When O-site vacancy in amorphous quaternary In–Sn–Zn–O, In:Sn:Zn = 4:1:1 is calculated with DD-PBE0 (remark: a learned potential made the glass; leaves out levels buried in the valence band; some of its traps are shallow in r2SCAN, and may ionise in a larger cell), the standard deviation among sites of the filled Kohn-Sham defect level, charge state 0 is 0.41 eV.